- bare Co(0001) slab, surface Co atom (bonded to 9 Co, and to Ge of the adsorbate; level with the adsorbate-free surface's top heavy atom) beside the adsorbed product of the step GeH4 → GeH3* + H*, coverage 1.19 × 10¹⁴ cm⁻²: r²SCAN ΔSCF on r²SCAN+rVV10 geometries (remark: its lab check passed, but had no case like this; its calibration, in a metal, may not carry over; the product may have lower forms; about the mean of a spin-split line) Co 2p3/2 core-level binding energy relative to E_F (calibrated against one experimental peak) 778.32 eV
- bare CoSi2(111), ending in a Si-Co-Si trilayer, surface Co atom (bonded to 7 Si, and to Mo of the adsorbate; 0.8 Å below the adsorbate-free surface's top heavy atom) beside intact adsorbed MoOCl4, coverage 0.91 per nm²: PBEsol ΔSCF on r²SCAN+rVV10 geometries (remark: its lab check passed, but had no case like this; partly dissociated, with a bond stretched by over 18%; its calibration, in a metal, may not carry over; at best metastable, as a reacted form is lower) Co 2p3/2 core-level binding energy relative to E_F (calibrated against one experimental peak) 778.50 eV
- pristine p(2×2)-reconstructed Ge(100) with buckled dimers, Co atom (bonded to 5 C and Co) of intact adsorbed dicobalt hexacarbonyl tert-butylacetylene, coverage 0.78 × 10¹⁴ cm⁻²: PBEsol ΔSCF on r²SCAN+rVV10 geometries (remark: its lab check passed, but had no case like this; partly dissociated, with a bond stretched by over 18%; its calibration, in a metal, may not carry over; less sure for a transition metal in a compound) Co 2p3/2 BE (vs. E_vac of the adsorbate-free surface, one-point calibration to experiment) 785.41 eV
- clean C54 TiSi2(001) surface, Co atom (bonded to 5 C, and to Si of the surface; one of 2 alike) of intact adsorbed dicobalt hexacarbonyl tert-butylacetylene, coverage 0.64 × 10¹⁴ cm⁻²: PBEsol ΔSCF on r²SCAN+rVV10 geometries (remark: its lab check passed, but had no case like this; the thin slab distorts; the surface is metastable, as it has a lower form; partly dissociated, with a bond stretched by over 18%; its calibration, in a metal, may not carry over; less sure for a transition metal in a compound) Co 2p3/2 core-level binding energy relative to E_F (calibrated against one experimental peak) 779.27 eV